First-principles data

At the HSE06 level, a nitrogen-for-oxygen substitution in alpha-Al2O3 (charge +2, spin 1/2, about C1 symmetry, nucleus: O with 1 N at 1.44 Å and 3 Al at 1.86 to 2.15 Å, 1.44 Å from the atom with the most spin) shows a smallest-magnitude principal value of the ¹⁷O hyperfine tensor of 4.98 MHz, a ¹⁷O HFC principal value Aii (second largest in magnitude) of 9.78 MHz, a largest-magnitude principal value of the ¹⁷O hyperfine tensor of -33.7 MHz and a core-polarization contribution to the ¹⁷O isotropic hyperfine coupling constant of 7.67 MHz.

At the HSE06 level, C on Si's site next to Ge on Si's site in α-quartz SiO2 (P3221) (charge -1, spin 1/2, about C1 symmetry, nucleus: O with 1 Si at 1.58 Å and 1 Ge at 1.80 Å, 1.8 Å from the atom with the most spin) (remark: this charge is never the stable one) shows a smallest-magnitude principal value of the ¹⁷O hyperfine tensor of -61.7 MHz, a ¹⁷O HFC principal value Aii (second largest in magnitude) of -61.9 MHz, a largest-magnitude principal value of the ¹⁷O hyperfine tensor of -74.0 MHz and a core-polarization contribution to the ¹⁷O isotropic hyperfine coupling constant of 1.62 MHz.